First-principles data

With SCAN0, we obtain for SiSn (P-6m2) (remark: doubtful: the cell may not be fully relaxed) a calculated Eg (direct) of 1.478 eV.
With AM05, we obtain for K3NaN4Cl2 (Cm) a DOS within ~0.2 eV of EF of 0.546 states/eV per atom.
With DFT (LDA), we obtain for Ge2Pb5C (Pmm2) a DOS within ~0.2 eV of EF of 0.359 states/eV per atom.
With EAM (force field), we obtain for WPt2Cu (P4/mmm) (+1.5% biaxial strain in the (100) plane, other dimensions held) an energy difference ΔE with respect to the unstrained lattice of 8.383 meV atom⁻¹ and a half-trace of the in-plane stress tensor (compression negative) of 5.852 GPa.
Calculations on Sr2Zn (I4/mmm) with rMS-RPBEl yield an atomic volume of 39.2 Å³/atom.
Calculations on Ra2LaSbO6 (R-3) (at the lattice parameters of Ra2LaBiO6) with DFT-PBEsol yield a static dielectric constant of 38.0.
Calculations on AuAgIn3Sn (Pmm2) (1.5 GPa) with DFT-PBEsol yield an atomic volume of 23.2 Å³/atom.
Calculations on AuGaTe2 (P1) with HISS (remark: doubtful: it relaxed to a cell whose proportions differ from the given one's by over 8%) yield a calculated E_gap of 1.37 eV.
Calculations on K2NaIrH6 (Fm-3m) with DFT-PBEsol yield a conduction-band effective mass of 0.47 m_e.
Calculations on rock-salt GaN (-1% [001] uniaxial strain) with WC yield a calculated Eg (direct) of 2.752 eV. In experiments on unstrained GaN (wurtzite, P63mc), the band gap is 3.4 eV (at Γ).
Calculations on TiPt2S2Se4 (P3m1) with LDA (VWN) yield a DOS within ~0.2 eV of EF of 0.242 states/eV per atom.
With DFT-HSE06, we obtain for SiGe (P-6m2) (-0.5% (0001) biaxial strain) a calculated E_gap of 0.91 eV. Experiment gives Si0.5Ge0.5 (alloy, amorphous) an optical gap of 1.45 eV (film, hydrogenated a-Si,Ge:H, about 50 at.% Ge, glow discharge, Tauc plot).
With r2SCAN+rVV10, we obtain for Hf2N2S (P63/mmc) (remark: doubtful: it includes the strain energy of another functional's geometry) a ΔHf of -2.15 eV/atom.
Calculations on Ta2NbRu (P4/mmm) (-2.25% (100) biaxial strain) with rev-vdW-DF2 yield a minimum optical phonon frequency ω_min at the Γ point (imaginary modes negative) of 121.8 1/cm.
With DFT-r2SCAN, we obtain for Bi2WO6 (Aea2) (-2.25% strain along [010], no Poisson relaxation) an average nearest-neighbor distance ⟨dNN⟩ of 1.981 Å and a distance from oxygen to the furthest atom in its first coordination sphere of 2.762 Å.
With DFT-PBEsol, we obtain for Y3CuO6 (P2/m) (remark: doubtful) a conduction-band effective mass of 1.71 m_e.
With DFT-PBEsol, we obtain for PdAl2 (P-62m) (remark: without LO-TO splitting) a highest-frequency Γ mode without LO–TO splitting of 360 1/cm.
Calculations on CaB2SiO6 (R-3) with DFT-r2SCAN yield an atomic volume of 9.4 Å³/atom.
With PET-OMat-S (machine-learned potential), we obtain for Li2MgHgN2 (R3m) (remark: without LO-TO splitting) a highest-frequency Γ mode without LO–TO splitting of 518 1/cm.
With DFT-r2SCAN, we obtain for WB (I41/amd) (at the lattice parameters of VB) an average nearest-neighbor distance ⟨dNN⟩ of 2.007 Å and a mean distance between the tungsten site and the 7 closest atoms of 2.240 Å.
Calculations on SnSi5C6 (P3m1) with DFT-PBEsol yield a ΔHf of -0.01 eV/atom.
Calculations on RhPt3 (Pm-3m) with TM yield a DOS within ~0.2 eV of EF of 1.780 states/eV per atom.
With PBEsol+DMFT, we obtain for NbAlCo4 (F-43m) a maximum long-time d-shell magnetic moment in the paramagnetic phase of 0.243 Bohr magnetons, a largest equal-time local magnetic moment of any d shell of 1.743 Bohr magnetons and a m*/m_band of 1.460.
Calculations on SrCa2PbTeSe3 (Pm) with DFT-r2SCAN yield an average distance between Te and its 6 nearest neighbours of 3.169 Å and an average distance between Se and its 6 nearest neighbours of 3.081 Å.